DFT results

amorphous SiO2 surface carrying 4.1 × 10¹⁴ OH/cm², band of the C-C stretch of CH bonded to two C and Ru (mixed with the bend of CH bonded to two C and Ru; 3 modes per cell) at the reacting site before the step O-H* + O-Ru(EtCp)* → (O)2Ru* + EtCpH (earlier: Ru(EtCp)(dmpd) binds at O-H and loses dmpd as Hdmpd; dmpd = 2,4-dimethylpentadienyl), cell area 1.5 nm² | PBEsol (remark: such values missed their lab check in r2SCAN+rVV10; one small patch, and a learned potential made the glass) | intensity-weighted ⟨ν̃_harm⟩: 1366 cm^-1